First-principles data

Q: What does PBEsol+D3 give for Cd3ZnSTe3 [#8]?
A: The volume is 29.4 Å³ per atom.

Q: What does DFT-PBEsol give for NaKC2N2 [#15]?
A: The elastic Debye temperature is 248.1 K.

Q: What does DFT-PBEsol give for In3Nb5 [#65]?
A: The elastic Debye temperature is 320.8 K.

Task: estimate the DFT-r2SCAN result for Zn4Co2Mn [#166].
Answer: lowest optical phonon at the zone centre (negative if imaginary) 109.4 cm⁻¹

Q: What does TASK give for Sn2MgBeP4 [#121]?
A: The electron effective mass is 0.18 electron masses.

Q: What does r²SCAN+D3(BJ)-ATM give for ReVS3Te [#156] (remark: doubtful: a missing or small moment may come from starting with too little spin, or none)?
A: The density of states within about 0.2 eV of the Fermi level is 0.795 states/eV per atom.

Task: estimate the SevenNet-l3i5 (machine-learned potential) result for AuRb2Cl [#166].
Answer: volume 40.3 Å³ per atom

Task: estimate the MGGAC result for TiIrBi [F-43m].
Answer: calculated band gap 1.09 eV